Simulation summary

compound	symmetry	case	theory	remark	result
C$_{5}$HfNb$_{3}$W	No. 160	neutral Hf antisite on the Nb site (site 1 of 3), supercell of 40 atoms	optB88-vdW	-	density of states N(E) averaged over approximately E$_{F}$ ± 0.4 eV 0.326 states/eV per atom
InPt$_{6}$Sc	No. 123	substitutional Al impurity at the In site, 1 in every 4 substituted	MS-PBEl	-	density of states N(E) averaged over approximately E$_{F}$ ± 0.4 eV 0.568 states/eV per atom
C$_{2}$Y	No. 12	neutral C vacancy (next to 1 C), supercell of 24 atoms	GGA-PBEsol	-	density of states N(E) averaged over approximately E$_{F}$ ± 0.4 eV 0.194 states/eV per atom
CrMn$_{4}$W	No. 216	-	r²SCAN	-	density of states N(E) averaged over approximately E$_{F}$ ± 0.4 eV 1.281 states/eV per atom
AlGe$_{3}$Sr$_{2}$Zn$_{4}$	No. 115	neutral Al antisite on the Zn site (site 1 of 3), supercell of 30 atoms	AM05	-	density of states N(E) averaged over approximately E$_{F}$ ± 0.4 eV 0.227 states/eV per atom
GaPtRh$_{2}$Sc$_{4}$	No. 166	substitutional Zn impurity at the Ga site, 1 in every 4 substituted	GGA-PBEsol	-	density of states N(E) averaged over approximately E$_{F}$ ± 0.4 eV 0.561 states/eV per atom
Ba$_{4}$Ga$_{2}$O	No. 11	substitutional Si impurity at the Ga site (7-fold site), 1 in every 8 substituted	r2SCAN+SOC	-	density of states N(E) averaged over approximately E$_{F}$ ± 0.4 eV 0.681 states/eV per atom
Ta15Ru	Pm-3m	neutral Ta vacancy (site 3 of 4), 32-atom cell	r²SCAN	-	density of states N(E) averaged over approximately E$_{F}$ ± 0.4 eV 1.078 states/eV per atom
ZrCoZnIn	F-43m	neutral In-on-Zn antisite, 32-atom cell	r2SCAN+rVV10	-	density of states N(E) averaged over approximately E$_{F}$ ± 0.4 eV 0.320 states/eV per atom
C$_{2}$Mo$_{3}$N$_{2}$Ti	No. 156	-	HSE	-	density of states N(E) averaged over approximately E$_{F}$ ± 0.4 eV 0.248 states/eV per atom; spin polarization near the Fermi level -9.29 %; highest spin moment of any atom 0.521 Bohr magnetons
Ca$_{3}$Ni$_{4}$Sn$_{4}$	No. 217	neutral Ca antisite on the Sn site, supercell of 33 atoms	HSEsol	-	density of states N(E) averaged over approximately E$_{F}$ ± 0.4 eV 0.461 states/eV per atom
CaYPt4Sn2	P-6m2	neutral Sn vacancy, 32-atom cell	r²SCAN	-	density of states N(E) averaged over approximately E$_{F}$ ± 0.4 eV 0.454 states/eV per atom
BiP$_{2}$Sc$_{3}$	No. 194	-	r²SCAN	-	density of states N(E) averaged over approximately E$_{F}$ ± 0.4 eV 0.357 states/eV per atom
C$_{2}$N$_{3}$Ta$_{4}$W	No. 156	neutral N vacancy (site 1 of 3), supercell of 40 atoms	HSE	-	density of states N(E) averaged over approximately E$_{F}$ ± 0.4 eV 0.216 states/eV per atom
Mg3TaPd4	P4/mmm	-	r2SCAN+D3(BJ)-ATM	-	density of states N(E) averaged over approximately E$_{F}$ ± 0.4 eV 0.404 states/eV per atom
A15 Nb3Ge	Pm-3n	Sc substituting for Ge, 25% Sc	DFT-LDA	-	density of states N(E) averaged over approximately E$_{F}$ ± 0.4 eV 0.897 states/eV per atom
CrPt$_{14}$Rh	No. 123	substitutional Zn impurity at the Pt site (site 5 of 5), 1 in every 28 substituted	r²SCAN	-	density of states N(E) averaged over approximately E$_{F}$ ± 0.4 eV 1.169 states/eV per atom; spin polarization near the Fermi level 16.44 %; total spin moment m$_{s}$ of the cell 2.848 Bohr magnetons; highest spin moment of any atom 3.114 Bohr magnetons
Pt$_{5}$Se$_{9}$Te	No. 1	substitutional Fe impurity at the Pt site (site 5 of 5), 1 in every 10 substituted	r2SCAN+rVV10	-	density of states N(E) averaged over approximately E$_{F}$ ± 0.4 eV 0.217 states/eV per atom; spin polarization near the Fermi level -17.42 %; total spin moment m$_{s}$ of the cell 1.145 Bohr magnetons; highest spin moment of any atom 1.463 Bohr magnetons
TaNbCo3Al3	P4mm	Ni substituting for Co (next to 4 Al, 4 Co and 4 Ta), 1 in 12	r2SCAN+rVV10	-	density of states N(E) averaged over approximately E$_{F}$ ± 0.4 eV 0.617 states/eV per atom; spin polarization near the Fermi level -8.80 %; total spin moment m$_{s}$ of the cell 13.06 Bohr magnetons; highest spin moment of any atom 1.456 Bohr magnetons
Al$_{5}$Fe$_{10}$Ga	No. 5	neutral Al vacancy (next to 8 Fe and 2 Ga), supercell of 32 atoms	HSE	-	density of states N(E) averaged over approximately E$_{F}$ ± 0.4 eV 0.355 states/eV per atom; spin polarization near the Fermi level -35.87 %; total spin moment m$_{s}$ of the cell 51.67 Bohr magnetons; highest spin moment of any atom 2.955 Bohr magnetons
Ca$_{2}$CoNPt	No. 123	neutral N vacancy, supercell of 30 atoms	r²SCAN	doubtful: the cells may be in different spin or electronic states, so their differences needn't come from the stated change	density of states N(E) averaged over approximately E$_{F}$ ± 0.4 eV 0.376 states/eV per atom
Al$_{3}$Pt$_{2}$	No. 164	-	r²SCAN	-	density of states N(E) averaged over approximately E$_{F}$ ± 0.4 eV 0.178 states/eV per atom
B$_{2}$Ni$_{3}$Pd	No. 6	-	optB88-vdW	-	density of states N(E) averaged over approximately E$_{F}$ ± 0.4 eV 0.489 states/eV per atom
Ba2PtZn2	C2/m	-	N12	-	density of states N(E) averaged over approximately E$_{F}$ ± 0.4 eV 0.646 states/eV per atom